First-principles data

Calculations on RuMo4Ti [No. 12] with r²SCAN yield a mean distance from the Ru site to its 14 nearest neighbours of 2.896 Å.